zinc-blende GaN (F-43m), +1.2% biaxial strain in the (110) plane by PBE -> energy relative to the unstrained cell 3.956 meV/atom, mean in-plane stress, positive in tension 4.352 GPa
SSb<sub>2</sub>SeTe (#160), -0.75% (0001) biaxial strain by rVV10 -> energy relative to the unstrained cell 0.857 meV/atom, mean in-plane stress, positive in tension -0.629 GPa